DFT results

Pb3Sn3Te2Se4 in Cm by r²SCAN (remark: doubtful: it includes the strain energy of another functional's geometry) -> alloy formation enthalpy from the P-3m1 parent compounds PbSnTe2 and PbSnSe2 13.31 meV per atom